initially clean, unterminated 4H-SiC(11-20) after adsorbing 18.6 nm⁻² of H (1.07 nm² surface cell) was studied in r²SCAN+rVV10 (remark: a rebuilt layer, which a real surface needn't reach; this method missed its lab check on level shifts), where its vacuum-referenced VBM of the slab's upper half equals -5.58 eV and its E_LUMO − E_vac for the upper half of the slab equals -2.20 eV.
Within r²SCAN+rVV10, the reaction As-As + HCl → As-Cl + H-As of one molecule with one As-As bond in amorphous phase of As2Se3 (at one 2.48 Å bond picked as typical, with the attacked As bonded to 2 Se and 1 As, and the leaving As to 2 Se and 1 As at angles of 97° and 102° to the bond, with the molecule beside it, before it reacts) (remark: a learned potential made the glass) is found to have an As···As separation between the attacked centre and the departing atom of 2.50 Å, an interatomic distance from the attacked As center to the Cl of the reacting molecule of 3.22 Å, a Cl–H distance (Cl from the molecule, H the transferred atom) of 1.36 Å and a separation between the departing arsenic and the hydrogen being transferred of 3.13 Å.
The reaction Zr(acac)2* + F* + Hacac(g) → Zr(acac)3* + HF(g) at a top Zr atom (originally bonded to 6 F) on amorphous-phase ZrF4 (1.39 nm² surface cell) was studied in ωB97M-V//r²SCAN+rVV10 (remark: not checked against measurements; a state may be metastable; crowded by its periodic images; one site of one small amorphous model), where its energy change on ligand uptake equals 0.60 eV.
the gas-phase dissociative electron attachment e⁻ + MgPh2 → MgPh⁻ + Ph was studied in PBE0-D3(BJ)//ωB97X-D3(BJ) (remark: not checked against measurements), where its thermochemical threshold Eth(0 K) equals 1.79 eV.
Within RPBE//r²SCAN+rVV10, the etch step (*Ge)2(*GeH)GeH + H2O(g) + H2O(g) → (*Ge)2GeH(OH) + *GeH2 + H2O(g) (H2O breaking the Ge-Ge dimer bond, with a second H2O as the proton's relay) on dimerized Ge(100)-(2×1) with one terminal Ge-H bond per dimer atom (1.28 nm² surface cell) (remark: r2SCAN+rVV10 missed its lab check on barriers) is found to have an activation barrier relative to the adsorbed reactants of 1.12 eV, an E(TS) − E(separated reactants) of 1.20 eV and an Ea,rev (from adsorbed products) of 0.77 eV.
a Ta adatom on Pd(111) was studied in RPBE (remark: the same calculation in r2SCAN+rVV10 missed its lab check on metal adatoms; the program warned about an electronic state; the slab's magnetism may be an artefact), where its adatom binding energy relative to the free atom (negative = bound) equals -6.661 eV.
H2O* → OH* + H* on Ru(0001) precovered with 2.9 CH2CHCH2/nm² (surface cell area 1.02 nm²) was studied in harmonic transition-state theory on optB88-vdW//rev-vdW-DF2 (remark: the same calculation in rev-vdW-DF2 missed its lab check on clean surfaces' barriers; any barrier to entering the layer is left out), where its log10 of the reactive sticking coefficient at 300 °C, neglecting site blocking by the layer equals -3.2.
Within LAK on r²SCAN geometries, a Ga atom (bonded to 5 O at 1.88 to 2.01 Å) in amorphous In-Ga-Zn oxide (In:Ga:Zn = 1:3:2) (defect-free, quenched sample 8) (remark: such values missed their lab check; a learned potential made the glass) is found to have a nuclear quadrupole coupling constant C_Q of ⁷¹Ga of 24.3 MHz.
Within r²SCAN on r²SCAN+rVV10 geometries, a C atom (in C5H5FeO3; bonded to H, 2 C and Fe; one of 3 alike) of the adsorbed product of the step O-Fe(C5H5)* + O3 → O-Fe(C5H5O3)* (earlier: FeCp2 binds at O-H and loses Cp as CpH) on hydroxylated α-cristobalite SiO2(101) (single silanols, 4.9 OH/nm²) (coverage 0.61 × 10¹⁴ cm⁻²) (remark: the product may have lower forms) is found to have a Bader charge on C in the ground state of -0.15 e and a spread of the C 1s initial-state shifts across like atoms (highest minus lowest) of 0.33 eV.
The F–Y complex (F_O–Y_Hf) in polar orthorhombic hafnia (Pca21, #29) (charge -1, spin 1/2, on the O site with 3 Hf at a mean 2.10 Å, about C1 symmetry, nucleus: Hf with 7 O at 2.04 to 2.27 Å, 5.75 Å from the atom with the most spin) was studied in DD-PBE0 on HSE06 geometries (remark: hardly checked against measurements for such a metal; this charge is never the stable one; the electron may be partly the host's own; the orbital term is left out, and may be large; the isotropic part lacks core polarization), where its Hf-177 isotropic HFCC equals 15.0 MHz and its ¹⁷⁷Hf dipolar HFC A_dip (A∥ = A_iso + 2A_dip) equals 0.41 MHz.
Within r²SCAN, a Ga atom (neighbours O at 1.82, 1.83 and 1.86 Å; nearest metal Zn at 2.98 Å; 1.74 Å from the defect) with the most spin in its sphere at an O vacancy (charge +1; the missing O was bonded to 3 Ga and 1 Zn; nearest metals Ga at 1.7 Å, Ga at 1.9 Å, Ga at 2.3 Å, Zn at 2.4 Å and Ga at 3.1 Å) in amorphous oxide of Ga and Zn in the atomic ratio 1:2 (remark: not checked against measurements; a learned potential made the glass; this method's Ga and In couplings were 30 to 70% too small in two measured radicals; the isotropic part lacks core polarization; this form is never the stable one in HSE06) is found to have an A_iso(⁶⁹Ga) of 792 MHz, a ⁶⁹Ga hyperfine tensor principal component with the smallest absolute value of 738 MHz, a ⁶⁹Ga hyperfine coupling Ayy (intermediate-magnitude principal value) of 740 MHz and a principal ⁶⁹Ga hyperfine coupling constant of largest magnitude of 900 MHz.
the cleavage of the Sc–N bond by aqueous HF2⁻ in the ScCl2(H2O)-NHSc(OH)2(H2O) cluster model of ScN (3 added explicit waters, c(etchant) = 1 mol/L, via initial addition of the new group to the metal) was studied in ωB97M-V/C-PCM//B3LYP-D4 (remark: this method missed its lab check; includes the metal's uptake of water; the metal may hold too few waters; forms with a further bridge, which can be much lower, were left out), where its G(reactant complex) − G(separated reactants) at 25 °C equals -136.3 kJ/mol, its Gibbs free energy of the first transition state (Sc-F bond formation) relative to the separated reactants at 25 °C equals -101.6 kJ/mol, its Gibbs free energy of the first intermediate (bond intact, new non-water ligand on the metal) relative to the separated reactants at 25 °C equals -188.9 kJ/mol, its G(TS2) − ΣG(isolated reactants) for the Sc–F bond-forming step at 25 °C equals -134.9 kJ/mol, its Gibbs free energy change at 25 °C from the separated reactants to the second intermediate, with the bond intact and a new non-water ligand on the metal center equals -209.3 kJ/mol and its Gibbs free energy change from the separated reactants to the product complex at 25 °C equals -280.1 kJ/mol.